Computed values

When N on B's site next to a vacancy of B in h-BN in P63/mmc (at the measured lattice, charge +1, spin 1, about C2v symmetry, nucleus: B with 3 N at 1.43 to 1.47 Å, 2.51 Å from the atom with the most spin, mean of 2 alike) is calculated with PBEsol on HSE06 geometries, the isotropic ¹¹B hyperfine coupling constant is -1.16 MHz, the ¹¹B anisotropic hyperfine constant b (A∥ = a + 2b) is -0.58 MHz, the CQ(¹¹B) is 3.22 MHz and the integrated spin magnetization in the atom's Voronoi volume is 0.024 electrons.